Q: What does DFT (PBEsol) give for GaIr₃YGd (R3m, No. 160) (at p = 8 GPa)?
A: The length of lattice vector a is 5.434 Å, the lattice parameter c is 11.86 Å, the density ρ is 14.66 g cm⁻³, the mean distance to the closest neighbouring atom is 2.657 Å, the minimum distance from Y to its nearest neighbors is 2.929 Å and the distance from yttrium to the furthest atom in its first coordination sphere is 3.287 Å.